Simulation summary

Q: What does r2SCAN, intrinsic part, bands filled at 300 K give for Sc2Sb3Te [P4mm, tetragonal]?
A: The intrinsic spin Hall conductivity calculated with r²SCAN is -19 ħ/e S/cm and the r²SCAN intrinsic SHC for a spin current polarized along its flow direction is 236 ħ/e S/cm.

Task: estimate the r2SCAN+U result for TlCuO [P4/nmm].
Answer: density 7.89 g/cm^3

Task: estimate the r2SCAN+rVV10 result for PdBa6Te3 [P-3m1, trigonal].
Answer: net spin moment 0.00 μB per atom

Q: What does r2SCAN+U, with HSE06's ε∞ give for InFeF5 [C2/c, monoclinic]?
A: The max. Gamma-point phonon frequency (incl. LO/TO splitting) is 649 cm⁻¹ and the static birefringence is 0.98.

Q: What does r2SCAN+U give for TiAlBO5 [Pnnm, orthorhombic]?
A: The bulk modulus K is 170 GPa.

Task: estimate the r2SCAN result for Mn7KO12 [Im-3, cubic].
Answer: bulk modulus K 212 GPa

Task: estimate the r2SCAN result for Ir3Ca5O12 [P-62m, hexagonal] (remark: the magnetic order is undecided).
Answer: largest site-resolved magnetic moment 0.73 μ_B, saturation magnetization 0.08 T, Fermi-level spin polarization magnitude 35 % and energy by which FM order is favored over the best competing order -9 meV per magnetic atom

Task: estimate the HSE06 result for Au3AsS3 [P-43m, cubic].
Answer: computed smallest valence-to-conduction band separation at the same k-point 2.13 eV

Task: estimate the HSE06 result for Be6Si5O12 [I-43m, cubic].
Answer: computed smallest valence-to-conduction band separation at the same k-point 6.17 eV

Q: What does r2SCAN give for the (20-21) face of chromium dinitride [P63/mmc, hexagonal] (nonmagnetic calculation)?
A: The γ_surf is 2.93 J m⁻².

Task: estimate the perturbation theory (r2SCAN) result for alpha-mercury sulfide [P3121, trigonal] (temperature: 600, bands: hse06, carriers: electrons, doping: 19).
Answer: electronic dielectric constant supplied to AMSET 6.8

Q: What does r2SCAN give for the (110) surface of GaTaO4 [Pnc2]?
A: The γ_surf is 1.64 J m⁻².

Q: What does Boltzmann equation in the hybrid HSE06 give for Zr2Hf2HgSr2BaO12 [C2, monoclinic] (temperature: 300)?
A: The mean phonon thermal conductivity at room temperature from Boltzmann transport with the HSE06 hybrid functional is 1.59 W/mK, the HSE06 Boltzmann-transport lattice thermal conductivity κ_l along the poorest-conducting direction at room temperature is 1.41 W/mK, the anisotropy factor κ_lat(max)/κ_lat(min) at room temperature from the BTE with the HSE06 hybrid functional is 1.31, the mean relative phonon linewidth at room temperature (HSE06) is 5.8 % and the wave-like tunneling fraction of κ_L at room temperature from the Boltzmann transport equation with HSE06 is 37.70 %.

Task: estimate the r2SCAN result for TcAlGe [P4/nmm].
Answer: density 7.68 g/cm^3, formation energy with respect to competing phases 34 meV per atom and E_coh 5.00 eV/atom

Task: estimate the r2SCAN+D4 result for Sb5Te4 [P-3m1, trigonal].
Answer: net spin moment 0.00 μB per atom

Q: What does strained cells' levels (r2SCAN, without spin-orbit coupling) give for Al2BiAs [I-42d]?
A: The hole deformation potential is 1.8 eV.

Task: estimate the r2SCAN+rVV10 result for ZnCd2AsI3 [Pm, monoclinic].
Answer: net spin moment 0.00 μB per atom

Q: What does r2SCAN give for LaYB2O6 [P21/c, monoclinic] (temperature: 300)?
A: The maximum over directions of the r2SCAN lattice thermal conductivity (LTC) at room temperature is 1.84 W/mK, the direction-averaged phonon thermal conductivity of the isotopically pure crystal at room temperature from the Boltzmann transport equation with r2SCAN is 1.92 W/mK, the 4-phonon to total scattering rate ratio for heat-carrying modes (phonon BTE, r2SCAN, 300 K) is 14.5 %, the phonon mean free path at 50% cumulative lattice thermal conductivity at room temperature (BTE, r2SCAN) is 9.4 nm, the r2SCAN phonon thermal conductivity in the a direction at room temperature from Boltzmann transport theory is 1.84 W/mK and the lattice thermal conductivity along the b axis at room temperature (BTE, r2SCAN) is 1.76 W/mK.

Q: What does r2SCAN+rVV10 give for Ga2BeGeN4 [I-4, tetragonal]?
A: The G-modulus is 131 GPa and the E is 325 GPa.

Task: estimate the r2SCAN+rVV10 result for tetraphosphorus triselenide [R3m, rhombohedral].
Answer: net spin moment 0.00 μB per atom

Q: What does PBEsol give for the (101) face of MgScHo [Pnma, orthorhombic]?
A: The γ_surf is 1.09 J m⁻².

Q: What does r2SCAN with independent particles and HSE06's gap give for TcW2TaS8 [Cmcm, orthorhombic]?
A: The spread in the absorption edge across light polarizations is 0.65 eV, the ε_∞ (IPA) is 11.53, the photovoltaic efficiency limit for an absorber thickness of 500 nm is 11.4 % and the linear absorption coefficient at a wavelength of 589 nm is 2.60 per μm.

Q: What does r2SCAN+rVV10 give for BiSnIn [P63/mmc, hexagonal]?
A: The density is 8.53 g/cm^3, the E_coh is 2.81 eV/atom and the electronic DOS g(E_F) is 0.437 per eV per atom.

Task: estimate the r2SCAN result for chalcopyrite AgTlS2.
Answer: density 6.07 g/cm^3, formation energy with respect to competing phases 7 meV per atom and E_coh 2.94 eV/atom

Task: estimate the r2SCAN result for Ti5Pt3 [P63/mcm].
Answer: density 10.48 g/cm^3, formation energy with respect to competing phases 14 meV per atom, E_coh 5.91 eV/atom and electronic DOS g(E_F) 0.64 per eV per atom

Q: What does G0W0 with spin-orbit coupling give for strontium metaborate [Pbcn, orthorhombic]?
A: The computed band gap is 8.25 eV.

Task: estimate the PBEsol result for Mg10N [P-3m1, trigonal].
Answer: lowest principal resistivity ρ_min at room temperature (phonon scattering only) 6.92 μΩ-cm, resistivity anisotropy ρ_max/ρ_min 3.46, phonon contribution to the electrical resistivity at 77 K (Ziman formula) 1.17 μΩ-cm, phonon-limited (1/ρ)(dρ/dT) at room temperature 0.379 % per K, electron mean free time in the Drude model at room temperature 19.4 fs and unscreened plasma energy ħω_p calculated with the PBEsol functional 5.28 eV

Q: What does HSE06 give for CuLiAsP3 [P-1, triclinic]?
A: The computed smallest valence-to-conduction band separation at the same k-point is 1.62 eV.

Task: estimate the r2SCAN+rVV10 result for Ru3Ti3AsP2 [P-62m, hexagonal].
Answer: formation energy -0.99 eV/atom

Task: estimate the r2SCAN+U result for Cu30BaO16 [C222, orthorhombic].
Answer: computed band gap 1.05 eV

Task: estimate the r2SCAN result for SmHfZr4GeNbO16 [P2, monoclinic].
Answer: cell volume per atom 12.0 Å3/atom

Q: What does r2SCAN give for IrZrY2 [Pnma, orthorhombic] (wavelength: 633, thickness: 10)?
A: The lowest plasma energy ħω_p over all polarisations is 2.02 eV, the ratio of the second-largest to the largest principal plasma energy is 0.82, the reflectivity at 633 nm is 53 %, the negative of the ratio of the real to the imaginary part of the permittivity at 633 nm is 0.07, the color coordinate L* is 76 and the colour coordinate a* is 1.